Simulation summary

Task: estimate the r2SCAN+rVV10 result for the band of the bend of OH bonded to Hf and Si (one mode per cell) at the reacting site before the step O-Hf(OMe)3* + H2O → O-Hf(OH)(OMe)2* + MeOH (earlier: Hf(OMe)4 monomer binds at O-H and loses OMe as MeOH) on α-cristobalite SiO2(101) with 4.9 single silanols per nm² (1.6 nm² cell) (remark: such values missed their lab check in r2SCAN+rVV10).
Answer: vibrational frequency in the harmonic approximation 973 cm^-1